Compound	Symmetry	System	Functional	Remark	Result
cubic diamond (carbon)	-	Y substitutional (Y_C), charge +2, spin 3/2, about C3v symmetry, nucleus: C with 4 C at 1.52 to 1.54 Å, 3.62 Å from the atom with the most spin, mean of 3 alike	DD-PBE0 on HSE06 geometries	the ground state is unsure	isotropic ¹³C hyperfine coupling a 4.03 MHz; axial ¹³C hyperfine coupling b (A∥ = a + 2b) 0.75 MHz; net spin on the atom (in its Voronoi cell) 0.015 electrons
3C-SiC	F-43m	Rh on Si's site, 3C polytype, charge 0, spin 1/2, about C3v symmetry, nucleus: C with 4 Si at 1.89 Å, 5.68 Å from the atom with the most spin	HSE06 hybrid DFT	-	isotropic ¹³C hyperfine coupling a 4.74 MHz; axial ¹³C hyperfine coupling b (A∥ = a + 2b) 0.09 MHz; net spin on the atom (in its Voronoi cell) 0.001 electrons; net s spin on the atom (in its PAW sphere) 0.001 electrons